When carbon-site niobium in 3C-SiC in F-43m, #216 (1E20 defects/cm3 of charge +3, Nb shifted off its lattice site (interstitial-like, adjacent vacancy), phonon scattering by carriers not included) is calculated with HSE06 (partly with r2SCAN force constants) + T-matrix and Boltzmann transport (remark: the same calculation in r2SCAN missed its lab check on dopants that give free carriers; the defect's scattering is probably a little low; may not be converged in the phonon mesh), the thermal conductivity (lattice part, 200 K) is 212 W/mK, the thermal conductivity (lattice part, 400 K) is 129 W/mK and the thermal conductivity (lattice part, 600 K) is 97.5 W/mK.

We ran HSE06 (partly with r2SCAN force constants) + T-matrix and Boltzmann transport on silicon-site zirconium in zincblende Ge<sub>0.5</sub>Si<sub>0.5</sub> (ordered cell, q = 0, Zr relaxed off-site, n<sub>def</sub> = 1e20 cm⁻³) (remark: the same calculation in r2SCAN missed its lab check; from a small supercell, whose images affect the defect strongly; the real, disordered material conducts heat much less well) and found that its thermal conductivity (lattice part, 200 K) is 50.0 W/mK, its thermal conductivity (lattice part, 400 K) is 29.9 W/mK and its thermal conductivity (lattice part, 600 K) is 23.1 W/mK.

We ran r2SCAN + T-matrix and Boltzmann transport on aluminum-site phosphorus in α-Al<sub>2</sub>O<sub>3</sub> (off-centre P configuration, q = -2, n<sub>def</sub> = 1 × 10^20 cm^-3, phonon–electron scattering omitted, directional avg.) (remark: this method missed its lab check on dopants that give free carriers; the defect's scattering is probably a little low) and found that its thermal conductivity (lattice part, 200 K) is 42.8 W/mK, its thermal conductivity (lattice part, 400 K) is 20.4 W/mK and its thermal conductivity (lattice part, 600 K) is 14.3 W/mK.

When a substitutional indium impurity in cubic diamond (C) (q = +1, S = 2/2, without phonon–carrier scattering, n<sub>def</sub> = 1×10²⁰ cm⁻³) is calculated with PBEsol (partly with r2SCAN force constants) + T-matrix and Boltzmann transport (remark: the same calculation in r2SCAN missed its lab check on dopants that give free carriers; leaves out scattering by the defect's spin or reorientation; rough, as its spin state depends on the k-points), the thermal conductivity (lattice part, 200 K) is 501 W/mK, the thermal conductivity (lattice part, 400 K) is 344 W/mK and the thermal conductivity (lattice part, 600 K) is 325 W/mK.

When phosphorus-site iodine in cubic InP in F-43m, #216 (q = +2, n<sub>def</sub> = 1 × 10²⁰ cm⁻³, no scattering by free carriers) is calculated with PBEsol (partly with r2SCAN force constants) + T-matrix and Boltzmann transport (remark: the same calculation in r2SCAN missed its lab check on dopants that give free carriers; the defect's scattering is probably a little low), the thermal conductivity (lattice part, 200 K) is 22.8 W/mK, the thermal conductivity (lattice part, 400 K) is 13.0 W/mK and the thermal conductivity (lattice part, 600 K) is 9.07 W/mK.

When indium-site calcium in c-In<sub>2</sub>O<sub>3</sub> (In position of site symmetry C2, defect charge -1, defect density 1E20/cm³, electron-phonon scattering not included) is calculated with r2SCAN + T-matrix and Boltzmann transport (remark: this method missed its lab check on dopants that give free carriers; the defect's scattering is probably a little low), the thermal conductivity (lattice part, 200 K) is 21.7 W/mK, the thermal conductivity (lattice part, 400 K) is 9.36 W/mK and the thermal conductivity (lattice part, 600 K) is 6.22 W/mK.

When Pt on Sn's site in rutile SnO2 in P42/mnm (neutral, 1e20 defects/cm³, averaged over directions) is calculated with r2SCAN + T-matrix and Boltzmann transport (remark: this method missed its lab check), the thermal conductivity (lattice part, 200 K) is 66.0 W/mK, the thermal conductivity (lattice part, 400 K) is 30.3 W/mK and the thermal conductivity (lattice part, 600 K) is 19.6 W/mK.

When a substitutional selenium impurity in diamond-cubic Ge (charge q = 0, n<sub>def</sub> = 1×10²⁰ cm⁻³) is calculated with HSE06 (partly with r2SCAN force constants) + T-matrix and Boltzmann transport (remark: the same calculation in r2SCAN missed its lab check; rough, as its electronic state depends on the k-points; the force constants are rough), the thermal conductivity (lattice part, 200 K) is 51.5 W/mK, the thermal conductivity (lattice part, 400 K) is 30.2 W/mK and the thermal conductivity (lattice part, 600 K) is 21.6 W/mK.